Computed values

crystal; symmetry; functional; calculated bandgap [eV]
AuLuMgS₃; R3m; HSEsol; 3.25
O₂TeY₂; I4/mmm; HSE06; 1.65